Calculated properties

## surface-hydroxylated m-HfO₂(001) (7.6 OH_br/nm²), N atom (in C2H6HfN; bonded to 2 C and Hf) of the adsorbed product of the step O-H* + (O)2Hf(NMe2)2* → (O)3Hf(NMe2)* + HNMe2 (earlier: Hf(NMe2)4 binds at O-H and loses NMe2 as HNMe2, then the grafted group loses NMe2 as HNMe2 to another O-H), adsorbate coverage of 0.95 per nm²
HSE06 ΔSCF on r2SCAN+rVV10 geometries results
remark: not checked against measurements; the product may have lower forms
N 1s XPS chemical shift vs. N bonded to 2 C and one Hf in gaseous tetrakis(dimethylamido)hafnium: -0.59 eV